DFT results

cleavage of free ReO₃F⁺ into ReO₂F and O with the charge retained on the O fragment / ωB97M-V//ωB97X-D3(BJ) (remark: not checked against measurements) / dissociation energy D_0 7.19 eV
O vacancy near the interface of SiO₂ on polar GaN surfaces, N-face (0001̄) GaN/a-SiO₂ interface 2, site 1.4 Å into the SiO₂, bonded to 2 Si / HSE (remark: one site in one model; one charge is only metastable; includes a wider rearrangement of the stack; not converged with the cell's size; this method missed its lab check) / ε(+2/+1) − E_VBM, GaN 3.72 eV / trap depth below the GaN conduction band edge, +2/+1 transition -0.51 eV / E_t − E_v (+2/+1), a-SiO₂ 4.76 eV / E_CBM(a-SiO₂) − ε(+2/+1) 2.71 eV
YPtAl in Pnma, no. 62, cell setting with b < a < c / r²SCAN / length of lattice vector a 6.920 Å / b 4.418 Å / c lattice constant 7.698 Å
CH₃C adlayer on the Si-terminated Mo₅Si₃(110) surface, simulation cell of 1.01 nm² in the surface plane / rev-vdW-DF2 (remark: not checked against measurements) / mean formation energy per adsorbate at 1.0 per nm², against CH₄(g) and H₂(g) 1.36 eV / mean formation energy per adsorbate at 3.0 per nm², against CH₄(g) and H₂(g) 1.33 eV / mean formation energy per adsorbate at 4.0 per nm², against CH₄(g) and H₂(g) 1.44 eV / mean formation energy per adsorbate at 6.0 per nm², against CH₄(g) and H₂(g) 1.55 eV / mean formation energy per adsorbate at 7.0 per nm², against CH₄(g) and H₂(g) 1.67 eV / mean formation energy per adsorbate at 8.0 per nm², against CH₄(g) and H₂(g) 1.78 eV
gaseous Mo(NtBu)2Me2, name: bis(tert-butylimido)dimethylmolybdenum / ωB97M-V//ωB97X-D3(BJ) / ΔE_relax (cation, neutral geometry → cation geometry) -0.58 eV / E(anion, optimized) − E(anion, neutral geometry) -0.55 eV
hydroxylated α-Al₂O₃(0001) (15.3 bridging OH/nm²), Cl atom (bonded to Si; one of 4 alike) of intact adsorbed Si2Cl6, at a coverage of 0.73/nm² / HSE06 ΔSCF on r2SCAN+rVV10 geometries (remark: not checked against measurements; partly dissociated, with a bond stretched by over 18%; a bond of the surface opens) / chemical shift ΔE_b of the chlorine 2p3/2 binding energy relative to chlorine bonded to silicon in Si₂Cl₆ vapour -2.83 eV
one Sr atom on free-standing graphene with a 21.8° tilt boundary of pentagons and heptagons / HSE06+rVV10 on r2SCAN+rVV10 geometries (remark: not checked against measurements) / activation energy for penetration of the sheet from the site where it lands 12.40 eV
wurtzite ZnO alloyed with Be at 16.7% of the cation sites, stress-free, one Zn₄₀Be₈O₄₈ SQS, homogeneous ferroelectric reversal along the path through the layered-hexagonal nonpolar reference / HSE06 on r2SCAN+rVV10 geometries (remark: not checked against measurements) / ferroelectric switching barrier 177.0 meV per formula unit
the gas-phase protolysis RuOF4 + N2H4 → RuO(NH2NH)F3 + HF / r2SCAN-D4//ωB97X-D3(BJ) (remark: the same calculation in ωB97M-V missed its lab check on transition metals' reaction enthalpies) / heat of reaction ΔH at 298 K -139.2 kJ/mol
Hf(NMe2)4 adsorbed on Si0.5Ge0.5(100)-(2×1), with one Cl on each dimer atom, coverage 0.82 per nm², reacted: HfC8H24N4Cl (with Cl from the surface, on Si) / ωB97M-V//r2SCAN+rVV10 (remark: not checked against measurements; one random arrangement of the alloy; other products may be lower) / reactive adsorption energy relative to the gas-phase molecule (negative = exothermic) -1.44 eV
gaseous SbCl2Br, name: bromodichloroantimony / ωB97X-D3(BJ) / zero-point energy E_ZP 0.088 eV
Al(CH₃)₃* + RuCl₂(CO)₃* → Al(CH₃)₃Cl* + RuCl(CO)₃* on Ru(0001) / optB88-vdW//rev-vdW-DF2 (remark: this method puts whole depositions too far uphill; a bond is so stretched that an adsorbate may be little more than its pieces) / reaction energy with each species adsorbed separately -1.05 eV
rutile-phase TiO₂ containing 1 Mg in place of Ti and 2 F in place of O per 16 formula units, lowest-energy config. found, zero-stress cell, s.g. Cm, ideal-rutile axes a ≤ b, monodomain, const. strain, 0 K / GGA-PBEsol (remark: the same calculation in r2SCAN+rVV10 missed its lab check; a very soft mode makes the permittivity uncertain along one axis; functionals disagree over twofold along one direction; functionals disagree on whether it's polar; the soft mode is very sensitive to the pseudopotentials; the cell is polar, so this may be a frozen ferroelectric's response; undoped rutile TiO2 comes out much too soft) / static relative permittivity ε_r (lowest principal value) 304 / intermediate principal static dielectric constant 381 / max. principal static k-value 600
Li₂Ca₂Ta₃O₁₀ in I4/mmm, no. 139, r2SCAN lattice parameters and atomic positions / PBEsol + Boltzmann transport with a constant relaxation time (remark: the same calculation in r2SCAN missed its lab check on Hall coefficients for a constant mean free path; so anisotropic that a polycrystal's value can lie far from the mean; numerically unsure, as it hardly conducts in one direction) / initial slope dρ_H/dB of the ordinary Hall resistivity for B ∥ a at 295 K (negative if electron-like) -3.58 ×10⁻¹⁰ m³/C / initial slope dρ_H/dB of the ordinary Hall resistivity at 295 K for B ∥ c (negative if electron-like) -14.5 ×10⁻¹⁰ m³/C / orientation-averaged normal Hall coefficient at 295 K (low field, negative for n-type conduction) -7.23 ×10⁻¹⁰ m³/C
gaseous MoCp2F2, name: bis(cyclopentadienyl)difluoromolybdenum / ωB97M-V//ωB97X-D3(BJ) / ΔE_relax (cation, neutral geometry → cation geometry) -0.35 eV
ligand-transfer intermediate in the gas-phase reaction Ga(CH₃)₃ + BH₃ → GaH(CH₃)₂ + BH₂CH₃, singlet spin state, old bonds retained alongside the new / r2SCAN-D4//ωB97X-D3(BJ) (remark: not checked against measurements) / H_rel (298 K, separated reactants as zero) -126.8 kJ/mol
otherwise clean Si(001)-2×1, with one C atom just under the site, reaction PH2* → PH* + H* (decomposition of an adsorbed fragment; the group's H moves to a surface Si atom that is three or more bonds from its site, and its P atom bonds to a surface Si atom that is two bonds from its site) at the two atoms of one dimer (Si-PH2 and Si-H), 2.36 nm² cell / transition-state theory on r2SCAN+rVV10 (remark: this method missed its lab check on barriers) / log10 k_int (k_int in s⁻¹, from an intermediate) at 400 °C 7.5 / log10 k_int (k_int in s⁻¹, from an intermediate) at 600 °C 8.8 / log10 k_int (k_int in s⁻¹, from an intermediate) at 800 °C 9.6 / log10 k_int (k_int in s⁻¹, from an intermediate) at 1000 °C 10.1
gaseous WOCl4(C2H4), name: tetrachloro(ethylene)oxotungsten / ωB97M-V//ωB97X-D3(BJ) (remark: not checked against measurements) / VIE 10.65 eV / adiabatic ionization energy (rearranged cation) 9.44 eV / vertical electron affinity 3.45 eV / adiabatic electron affinity EA_ad 3.75 eV / vertical electron detachment energy of the anion 3.95 eV
vanadium on Mo's site beside a vacancy of S in free-standing monolayer 2H-MoS2 / r2SCAN+rVV10 (remark: such values missed their lab check) / trap level E_t − E_v (-/2-) 2.48 eV / trap depth E_c − E_t (-/2-) -0.71 eV / CTL (-1/-2) w.r.t. vacuum -3.68 eV
the reaction CH2CCHCHCHCHCHCH* → CHCHCHCHCHCHCCH* + H* on Al-terminated θ-CuAl2(001) / rev-vdW-DF2 / transition-state C–H bond length for the bond being broken 1.65 Å / magnitude of the imaginary vibrational wavenumber at the saddle point, slab kept rigid 708 cm^-1 / zero-point energy correction to the forward activation energy -0.20 eV
clean bixbyite In₂O₃(111) surface, surface O atom (bonded to H and 3 In; 0.1 Å above the adsorbate-free surface's top heavy atom) beside reacted EtSH (split into C2H5S (on In) and H (on O)), at a coverage of 0.56/nm² / PBEsol ΔSCF on r2SCAN+rVV10 geometries (remark: its lab check passed, but had no case like this; other products may be lower) / E_B(O 1s) (adsorbate-free surface E_vac = 0, calibrated to one experimental line) 537.00 eV / O 1s CLS relative to the substrate component 1.90 eV
bare Cu(111) surface, ordered monolayer of the thiol C10H5F17S (R-SH → RS* + ½ H2, R = 1H,1H,2H,2H-perfluorodecyl), Γ = 2.6 molecules nm⁻², 1/cell / BEEF-vdW on rev-vdW-DF2 geometries (remark: this kind of calculation missed its lab check; without the metal adatoms that real thiolates bind; such changes were mostly too negative) / work function shift ΔΦ on coating -0.03 eV
clean W(110) surface, reaction MoF6 → MoF5* + F* at a full inhibitor layer of butanethiol (bound by BuSH → C4H9* + S* + ½ H2; 2.7 per nm²), cell footprint 1.48 nm², gas pressure set to 10 Pa / transition-state theory on optB88-vdW//r2SCAN+rVV10 (remark: not checked against measurements; a higher saddle may lie on the way; an unconfirmed saddle; its electronic state is in doubt; the inhibitors move aside, over an unknown barrier; the product can fall back, so it assumes a further step that takes 1 s; with estimated vibrations) / log10 of the site-normalized net reaction rate in s⁻¹ at 250 °C, with competing channels neglected 2.2 / log10 of the site-normalized net reaction rate in s⁻¹ at 400 °C, with competing channels neglected 1.7 / log10 of the site-normalized net reaction rate in s⁻¹ at 550 °C, with competing channels neglected 0.8
antipolar Pbca-Hf₀.₅Zr₀.₅O₂ with 6.25% of the host cations replaced by yttrium and 1.56% of the oxygen sites left vacant to compensate, fully relaxed, single Hf₁₅Zr₁₅Y₂O₆₃ SQS / r2SCAN+rVV10 / effective coordination number of Y 6.4 / mean Y bond length 2.255 Å / effective coordination number of Hf 6.8 / mean Hf bond length 2.133 Å / effective coordination number of Zr 6.7 / mean Zr bond length 2.146 Å
p(2×2)-O/Ir(111) (0.25 ML, fcc hollow), surface Ir atom (bonded to H and 9 Ir, and to Si of the adsorbate; 1.1 Å below the adsorbate-free surface's top heavy atom) beside reacted SiH4 (split into SiH2 (on Ir and O) and 2 × H (on Ir)), at a coverage of 0.98/nm² / r2SCAN+rVV10 (remark: other products may be lower) / iridium–hydrogen bond length 1.60 Å / min. Ir-Ir bond distance 2.72 Å / upper end of the Ir–Ir bond-length range 2.83 Å / distance from surface Ir to the bonded Si atom of the adsorbate 2.38 Å
the reaction Al(CH3CH(CH2)CH3)2I* → Al(CH3CH(CH2)CH3)2* + I* on Al/Sc-terminated Al3Sc(111) / harmonic transition-state theory on RPBE//rev-vdW-DF2 / log₁₀(k_−1/s⁻¹), reverse step, per site with θ = 1 for each reacting adsorbate, T = 300 °C 8.4 / log10 of the reaction probability per gas-surface collision at 300 °C -4.5
hydroxylated hexagonal La₂O₃(0001) with a surface OH concentration of 10.0 × 10¹⁴ cm⁻², reaction O-Hf(NMe2)3* + H2O → O-Hf(NMe2)2(OH)* + HNMe2 (co-reactant's ligand exchange; following O-H* + Hf(NMe2)4 → O-Hf(NMe2)3* + HNMe2; the grafted Hf is bonded to one O and two OH of the surface), 1.20 nm² slab cell / r2SCAN+rVV10 (remark: the saddle covers only a later part of the step) / zero-point vibrational correction to E_a, from the start of the path -0.02 eV / zero-point vibrational contribution to the energy of the activated complex, relative to the separated reactants 0.16 eV
gaseous germanium tetrafluoride (GeF4), Ge atom (bonded to 4 F), molecule in vacuo / r2SCAN ΔSCF on r2SCAN+rVV10 geometries (remark: a 3p hole stands in for the 3d one) / Ge 3d5/2 binding energy (referenced to the vacuum level, calibrated to one measured line) 41.07 eV / Ge 3d5/2 BE shift from Ge with 4 bonded H neighbors in GeH₄ vapor 4.22 eV / initial-state component of the Ge 3d5/2 binding energy shift with respect to Ge coordinated by 4 H atoms in gaseous GeH₄ 3.48 eV / core-hole screening part of the Ge 3d5/2 CLS relative to Ge coordinated to 4 H in an isolated GeH₄ molecule 0.74 eV
unsupported (001) nanosheet comprising 6 cationic layers of m-ZrO₂ (P21/c), surface loading of 2 NH₃ for every 27 Å² of each face / HSE06 on r2SCAN+rVV10 geometries (remark: not checked against measurements; sensitive to the arrangement of H; the k-mesh can miss a band edge) / VBM depth below the mean vacuum level of the two faces 5.09 eV
zinc-blende AlP in F-43m, As on Al's site, neutral, 1e20 defects/cm³ / PBEsol (partly with r2SCAN force constants) + T-matrix and Boltzmann transport (remark: the same calculation in r2SCAN missed its lab check; from a small supercell, whose images affect the defect strongly) / mean inverse phonon lifetime at 1 THz from defect-induced force-constant changes alone 1.1 ns⁻¹ / mean inverse phonon lifetime at 1.5 THz from defect-induced force-constant changes alone 7.3 ns⁻¹ / mean inverse phonon lifetime at 2 THz from defect-induced force-constant changes alone 40 ns⁻¹ / mean inverse phonon lifetime at 3 THz from defect-induced force-constant changes alone 180 ns⁻¹ / mean inverse phonon lifetime at 4 THz from defect-induced force-constant changes alone 66 ns⁻¹ / mean inverse phonon lifetime at 6 THz from defect-induced force-constant changes alone 38 ns⁻¹
calcium and zirconium co-doped GaN, hexagonal BN-like polymorph with planarity enforced, 4.17% and 4.17% of cation sites respectively, fully relaxed, single Ga₄₄Ca₂Zr₂N₄₈ SQS / GGA-PBEsol (remark: not checked against measurements) / energy relative to the wurtzite-type (B4) structure 387.2 meV per formula unit
Si(100)-(2×1), with one Cl on each dimer atom, then modified (Cl replaced by F: 3.4 per nm²), recoil ejection of F from the surface, kick along the outward normal to the F atom, which has 1 F-Si bond to the surface and lies 0.42 Å below the highest atom, 1.18 nm² cell at 0 K / PBEsol on r2SCAN geometries (remark: the same calculation in r2SCAN missed its lab check on differences between elements' cohesive energies) / single-point removal energy of neutral F with no geometry optimization 6.11 eV